Simulation summary

formula, system, theory, remark, lattice constant a [Å], lattice constant c [Å]
"AlN:Mg,Zr (16.7 and 16.7 cat%, respectively), layered hexagonal structure with the layers fixed flat", "clamped to the wurtzite phase's (0001) plane at +2% biaxial strain, one quasi-random Al32Mg8Zr8N48 cell", r²SCAN, not checked against measurements, 3.312, 4.456